DFT (PBEsol) run on tetragonal Cs₂MoBr₅I (I4mm, no. 107), -1.5% biaxial strain in the (001) plane finished: (001) out-of-plane strain = 1.792 %